compound, system, theory, remark, result
"hydroxylated monoclinic HfO2(-111), with 2.3 terminal OH, 2.3 bridging OH and 2.3 H2O per nm²", "Sn atom (in C8H25N4Sn; bonded to 4 N, and to 2 O of the surface) of reacted Sn(NMe2)4 (turned into C8H25N4Sn (with H from the slab, on Hf and O)), coverage 0.76 per nm²", r2SCAN ΔSCF on r2SCAN+rVV10 geometries, not checked against measurements; other products may be lower, core-level Sn 3d5/2 binding-energy shift (relative to Sn bonded to 4 N in gaseous Sn(NMe2)4) -0.22 eV; initial-state part of the Sn 3d5/2 shift (relative to Sn bonded to 4 N in gaseous Sn(NMe2)4) 0.68 eV; final-state (screening) part of the Sn 3d5/2 shift (relative to Sn bonded to 4 N in gaseous Sn(NMe2)4) -0.90 eV
"distorted, bare (100) slab of cubic TaN", "Sn atom (in C6H18N3Sn; bonded to 3 N, and to Ta of the surface) of reacted Sn(NMe2)4 (split into C6H18N3Sn (on Ta) and C2H6N (on Ta)), coverage 0.65 per nm²", PBEsol ΔSCF on r2SCAN+rVV10 geometries, "not checked against measurements; the thin slab distorts; the surface is metastable, as it has a lower form; the slab is probably too thin, so it may be 0.4 eV off; other products may be lower", "core-level Sn 3d5/2 binding-energy shift (relative to Sn bonded to 4 N in gaseous Sn(NMe2)4, after adding the adsorbate-free surface's work function) -1.54 eV"